Simulation summary

InGaZnO4 in a low-density amorphous state at 4.75 g/cm³, In atom (bonded to 6 O; 2.02 Å from the defect) at an O vacancy (charge +2; the missing O was bonded to 1 In and 3 Zn; nearest metals In at 2.0 Å, Zn at 2.0 Å, Zn at 2.3 Å, Zn at 3.1 Å and Zn at 3.2 Å) by LAK on r2SCAN geometries (remark: such values missed their lab check, which had only other elements; a learned potential made the glass) → QCC C_Q for In-115 208 MHz